Calculated properties

Crystal & Space group & Case & Theory & Remark & Result \\
\hline
In-Ga-O in the amorphous phase (In:Ga at. ratio 1:5) & - & Ga atom (bonded to 5 O at 1.88 to 1.98 Å), defect-free, melt-quenched sample 5 & LAK on r²SCAN geometries & such values missed their lab check; a learned potential made the glass & gallium-71 quadrupolar coupling C_Q 22.7 MHz \\
RuCp2 adsorbed on bare diamond(100), with symmetric dimers (2×1) & - & coverage 0.99 per nm², reacted: split into RuC10H8 (on C) and 2 × H (on C), 2 C-H bonds opened & r²SCAN+rVV10 & this method missed its lab check; other products may be lower & adsorption energy with surface reaction, referenced to the gas-phase molecule (exothermic negative) -6.85 eV \\
MnP-type NiSi with Sn substituted on Ni sites at the (011) twin boundary & - & A = 0.66 nm² per solute & DFT-r2SCAN & not checked against measurements & minimum segregation energy over all sites, relative to a substitutional site in bulk NiSi (negative if bound) -0.93 eV \\
SiHI$_2$–H bond-breaking step SiH$_2$I$_2$* → SiHI$_2$* + H* on Ni-terminated δ-Ni$_2$Si(100) (b < a < c) with 5.7 Cl nm⁻² preadsorbed & - & slab cell with a surface area of 1.05 nm² & harmonic transition-state theory on r²SCAN+rVV10//rev-vdW-DF2 & the same calculation in rev-vdW-DF2 missed its lab check on clean surfaces' barriers; an adsorbed state may be short-lived; it may split as it lands & 200 °C forward rate constant, log10(k/s⁻¹) 12.9; 300 °C forward rate constant, log10(k/s⁻¹) 12.9; 400 °C forward rate constant, log10(k/s⁻¹) 12.9 \\
CHCCCHCO* → CHCCCH* + CO* on Ir(100) & - & - & r²SCAN+rVV10//rev-vdW-DF2 & the same calculation in rev-vdW-DF2 missed its lab check & forward activation barrier from the adsorbed reactant 0.33 eV \\
amorphous In-Ga oxide (In:Ga = 2:1) & - & O atom (bonded to 3 In and 1 Ga; 3.15 Å from the defect) at an O vacancy (charge +2; the missing O was bonded to 2 In and 2 Ga; nearest metals In at 2.1 Å, Ga at 2.2 Å, In at 2.2 Å, Ga at 2.5 Å and Ga at 3.7 Å) & LAK on r²SCAN geometries & such values missed their lab check; a learned potential made the glass & C_Q(¹⁷O) 1.87 MHz \\
reaction Rh(CH$_2$CHCH$_2$)$_2$* + O* → Rh(CH$_2$CHCH$_2$)(CH$_2$CHCH)* + OH* on the Rh(100) surface & - & - & harmonic transition-state theory on rev-vdW-DF2 & this method missed its lab check on barriers & log10 k$_{fwd}$ (s⁻¹ per site, unit coverages) at 200 °C 3.8; log10 k$_{fwd}$ (s⁻¹ per site, unit coverages) at 300 °C 5.3; log10 k$_{fwd}$ (s⁻¹ per site, unit coverages) at 400 °C 6.4; base-10 logarithm of the per-site reverse rate constant in s⁻¹ at 300 °C and unit coverages 3.4 \\
GaN(000$\bar{1}$) surface with hydrogen adatoms & - & reaction GeH4(g) + H* → GeH3* + H2(g) (exchange with a surface group; the molecule's Ge atom gives one of its own H atoms to the leaving group, and takes the surface's) at a surface N atom, fractional H surface coverage 0.75, slab supercell with 1.05 nm² surface area per side & RPBE//r²SCAN+rVV10 & not checked against measurements & reactant adsorption energy (negative if bound) 0.09 eV; net reaction energy including product desorption, from separated reactants to separated products 0.54 eV; energy of the adsorbed products relative to the separated reactants, before desorption 0.53 eV; energy cost of desorbing the gaseous product from the surface 0.00 eV \\
amorphous In-Ga oxide (In:Ga = 1:2) & - & O atom (bonded to 4 Ga; 2.68 Å from the defect) at interstitial H (charge -1; as H on metal; nearest metals Ga at 1.6 Å, Ga at 1.8 Å, Ga at 2.9 Å, Ga at 3.1 Å and In at 3.2 Å) & DFT-r2SCAN & such values missed their lab check; a learned potential made the glass; usually not the lowest form at this charge; includes a lasting rearrangement of the glass & C_Q(¹⁷O) -2.52 MHz; asymmetry η$_Q$ of the quadrupole coupling tensor 0.79 \\
H-covered Ge(110) & - & reaction GaCl3(g) + H* → GaCl2* + HCl(g) (exchange with a surface group; the two bonds swap partners) at a surface Ge atom, 1.36 nm² cell & r²SCAN+rVV10 & - & bond distance of the new Ga-Ge bond in the product state 2.41 angstrom \\
lone S ad-atom directly on InP(110), with no layer in between & - & - & HSE06//r²SCAN+rVV10 & the same calculation in r2SCAN+rVV10 missed its lab check on barriers; probably depends on the cell's size & ΔE$_{hop}$, second easiest direction 1.081 eV \\
scission of surface-bound Mo(CH$_2$CHCHCH$_2$)$_3$ into surface-bound Mo(CH$_2$CHCHCH$_2$)$_2$ and CH$_2$CHCHCH$_2$ on Mo(110) predosed with O to 11.4 atoms/nm² & - & slab cell with a surface area of 1.75 nm² & RPBE//rev-vdW-DF2 & the layer has a lower arrangement that the search missed; the barrier may be far too high, as the path may not begin at the reactant's lowest pose; the layer rearranges into a higher form than its reference, and a lower one may exist; any barrier to entering the layer is left out; only an estimate, as no saddle converged & transition-state energy relative to the gas-phase reactant 1.87 eV \\
amorphous indium gallium zinc oxide with an atomic ratio of In:Ga:Zn = 4:2:3 & - & O atom (neighbours In at 2.07 Å (which has 5 O), In at 2.11 Å (6 O), In at 2.11 Å (4 O); 3.25 Å from the defect) at an O vacancy holding one H (charge 0; as H on metal; the missing O was bonded to 3 In; nearest metals In at 2.0 Å, In at 2.0 Å, In at 2.3 Å, Zn at 2.8 Å and Zn at 3.0 Å) & HSE06 on r²SCAN geometries & a learned potential made the glass; it may ionize in a larger cell; this form is never the stable one in HSE06 & s-like net spin within the atom's PAW radius 0.007 electrons; p spin population ρ$_p$ inside the atom's PAW sphere 0.040 electrons \\
EtCpH adsorbed on Si-terminated NiSi2(111) precovered with 13.0 Si per nm² & - & 1.15 nm² cell, EtCpH: 1-ethylcyclopentadiene & rev-vdW-DF2 & the surface itself rearranges & d(C_ads–Si_surf), shortest 1.95 angstrom; length of the longest C-C bond within the adsorbed species 1.56 angstrom \\
4H-SiC & P63mc & Al on Si's site next to Si on C's site, in its lowest form at each charge & DFT-HSE06 & the pair may not be bound; not checked against measurements & trap level E$_t$ − E$_v$ (0/-) 1.47 eV; dε(0/-1)/dP, referenced to the VBM 10 meV/GPa; pressure derivative of the (0/-1) level depth below the conduction-band minimum -8 meV/GPa \\
NaCl-type MgO–ZnO superlattice with (110) orientation & - & 2 and 2 cation planes in turn, stress-free, space group Pmmn, pseudocubic axes a ≤ b, single domain at 0 K and fixed strain & DFT (LDA) & not checked against measurements; r2SCAN+rVV10 misses the rise in permittivity seen in real (Be,Mg)O films & mean static relative permittivity 15.1; total (electronic + ionic) out-of-plane dielectric constant 13.8; static dielectric constant ε$_0$ in the a direction 15.2; ε$_b$(0) 15.2; total (ionic + electronic) dielectric constant in the c direction 14.9 \\
BCl$_3$ adsorbed on the clean GaP(110) surface & - & associative (non-dissociative) adsorption at 0.80 nm⁻² & RPBE-D3//r²SCAN+rVV10 & the same calculation in r2SCAN+rVV10 missed its lab check & E$_{ads}$ (negative for stable adsorption) -1.19 eV \\
reaction Cu(P(CH3)3)(acac)* → Cu(acac)* + P(CH3)3* on Al-terminated θ-CuAl2(001) precovered with 5.5 CH3 per nm² & - & 1.83 nm² cell, acac: acetylacetonate & rev-vdW-DF2 & this method missed its lab check on clean surfaces' barriers; the saddle has no imaginary mode on a rigid slab; the surface itself rearranges; the layer rearranges into a higher form than its reference, and a lower one may exist; the clean surface was searched harder than the layer; the clean surface's value is doubtful; further bonds break past the saddle & change in apparent activation energy relative to the clean surface, both measured from the gas phase 1.69 eV \\
uncovered Ni(111) surface & - & etch step ClF3(g) → Cl (on 3 Ni) + 3 F (each on 3 Ni) (ClF3 breaking its Cl-F bond), 0.83 nm² slab cell & RPBE//r²SCAN+rVV10 & not checked against measurements & reaction energy referenced to the separated reactants -7.05 eV \\
hexagonal La$_2$O$_3$ & - & Ge incorporated on the La sublattice (GeLa), total magnetic moment 1 μB for q = -2 and 0 μB for q = -3 & HISS & one charge is never the lowest (negative U); it has rearranged away from the named sites & generalised configuration coordinate offset ΔQ between the -2 and -3 charge states 3.62 amu^½ Å; maximum atomic displacement between charge states -2 and -3 0.19 angstrom \\
Sn substituting for Si at the coincidence interface of Si-terminated CoSi2(111) with β-Si3N4(0001) & - & one solute atom per 0.49 nm², matched at 4:1 surface cells, rotated by 0°, Si3N4 strained by -1.2% and -1.2% & DFT-r2SCAN & not checked against measurements; an idealized interface, with no sites tried inside the Si3N4; depends on the coverage, as the cell is narrow & minimum segregation energy over all sites, relative to a substitutional site in bulk CoSi$_2$ (negative if bound) -0.19 eV \\
YAG (Y3Al5O12) & Ia-3d & interstitial Ag & DFT-r2SCAN & the spin is unsure; a lower state may be missing & unpaired electron number in the q = +3 state 0.0; unpaired electron number in the q = +2 state 1; unpaired electron number in the q = +1 state 0.0; local magnetic moment on the Ag atom in charge state +2, within its PAW sphere 0.38 μB \\
diffusion of subsurface B toward the Si-terminated PtSi(011) surface & - & b < a < c setting, 1.3 B/nm², from the most stable site 2.37–4.73 Å deep to the most stable site within 2.37 Å of the surface & BEEF-vdW + harmonic transition-state theory on rescaled rev-vdW-DF2 geometries and vibrations & not checked against measurements; a host atom moved far off its site & log10 of the rate coefficient in 1/s at 200 °C 1.9; log10 of the rate coefficient in 1/s at 300 °C 3.8; log10 of the rate coefficient in 1/s at 400 °C 5.2 \\
one S atom on free-standing graphene with a four-atom hole (one C and its three neighbours) & - & at the transition state for passing through & r²SCAN+rVV10 & bonds of the sheet break open & total spin magnetic moment 0.00 μB \\